According to r2SCAN on r2SCAN+rVV10 geometries, a surface O atom (bonded to H and Zr, and to Zn of the adsorbate; 0.3 Å below the adsorbate-free surface's top heavy atom) beside the adsorbed product of the step O-H* + ZnEt2 → O-ZnEt* + C2H6 on (-111)-oriented monoclinic ZrO2 with a hydroxylated surface holding 2.3 terminal OH, 2.3 bridged OH and 2.3 H2O per square nanometre (adsorbed at a surface density of 0.75 × 10¹⁴ per cm²) (remark: the product may have lower forms) has a ground-state partial charge on O from Bader analysis of -1.29 e and a Bader charge on O in the core-hole state, including the charge of the hole of -0.84 e. At the r2SCAN on r2SCAN+rVV10 geometries level, a surface O atom (bonded to H and 2 Hf; accepting an H bond from O; 0.3 Å below the adsorbate-free surface's top heavy atom) beside reacted Cl2 (split into Cl (on Hf) and Cl (on N)) on amine-functionalized monoclinic HfO2(001) bearing 3.8 bridging NH2 and 3.8 bridging OH groups per square nanometer (adsorbed at a surface density of 0.95 × 10¹⁴ per cm²) (remark: the surface is metastable, as it has a lower form; other products may be lower) shows a ground-state partial charge on O from Bader analysis of -1.35 e and a Bader charge on O in the core-hole state, including the charge of the hole of -0.87 e. At the r2SCAN on r2SCAN+rVV10 geometries level, an O atom (in C4H12NO3Si; bonded to O and C) of the adsorbed product of the step O-SiMe2(NMe2)* + O3 → O-SiMe(NMe2)(OOOMe)* (earlier: SiMe2(NMe2)2 binds at O-H and loses NMe2 as HNMe2) on α-cristobalite SiO2(101) with 4.9 single silanols per nm² (coverage 0.61 per nm²) (remark: the product may have lower forms) shows a ground-state partial charge on O from Bader analysis of -0.51 e.